V4O3F9 (P1)
functional: r2SCAN+U
opposite-spin valence band edge below the VBM: 2.47 eV
onset of opposite-spin states above the bottom of the conduction band: 0.75 eV

Rb2KMg2F7 (I4/mmm)
functional: DFT-r2SCAN
NN Mg–F separation: 1.99 Å
NN K–F separation: 2.81 Å
NN Rb–F separation: 2.84 Å